Calculated properties

orthorhombic HgO / r²SCAN+rVV10 / computed minimum direct band gap 1.87 eV
thorutite (ThTi2O6) / r²SCAN+rVV10 / bulk modulus B 164 GPa
Lu3HfN4 (01-15) in R-3m / r2SCAN / surface formation energy 1.9 J/m2
NaTa7Nb2C9 in P2/m / r2SCAN / net spin moment 0.0 μ_B/atom
HfTa2C2 in R-3m / PBEsol / volume per atom 13 Å³ per atom
Ni2GaGeSi2 in R3m / r2SCAN / formation energy per atom -0.3 eV per atom
SrMg2Ga2N4 in P4/m / r2SCAN / formation energy per atom -0.8 eV per atom
YSc2AlO6 in Cmc21, interstitial Cu / r²SCAN, against HSE06's band edges / donor depth below Ec 1.08 eV / energy of the defect's acceptor level (E_VBM = 0) 4.99 eV / min(ET − EV, EC − ET) for the deepest defect level 2.11 eV